DFT results

compound  space group  system  method  atomic volume [Å³ per atom]
LaY₂B₆  #166  under biaxial strain of +1% in the (0001) plane  DFT-r2SCAN  13.1